Computed values

According to Boltzmann equation in the hybrid HSE06, orthorhombic AlV3O6F2 (space group Pmma, No. 51) (temperature: 300) (remark: without scattering by spins) has an orientationally averaged κ_ph at T = 300 K from the BTE with HSE06 force constants of 18.55 W m-1 K-1, a HSE06 lattice thermal conductivity along the least conductive direction at 300 K of 3.51 W m-1 K-1 and a lattice thermal conductivity anisotropy κ_max/κ_min at 300 K (HSE06) of 9. According to r2SCAN meta-GGA, monoclinic Tl2AgAl3Si3O12 (space group Cc, No. 9) has a bulk modulus of 30 GPa. At the r2SCAN meta-GGA level, the orthorhombic Fe2Pd (001) surface (space group Immm, No. 71) shows a surface energy σ of 1.98 J/m². At the DFT (PBEsol) level, tetragonal Nb5NiAl2 (space group I4/mcm, No. 140) shows a magnetic moment of 0.00 μ_B/atom.